Simulation summary

When germanium difluoride [P2_12_12_1] (-4.5% biaxial strain in the (100) plane, other dimensions held) is calculated with rev-vdW-DF2, the computed lowest direct bandgap is 4.443 eV. When zinc-blende AlP [F-43m] is calculated with GFN1-xTB (tight binding), the volume per atom is 21.5 Å³ per atom. We ran GFN1-xTB (tight binding) on PbGe9 [Imm2] and found that its lowest Γ-point phonon frequency excluding acoustic modes (imaginary reported as negative) is 29.28 cm-1. When FePtNi6 [Cmcm] is calculated with WC, the magnetic moment is 0.85 μ_B/atom.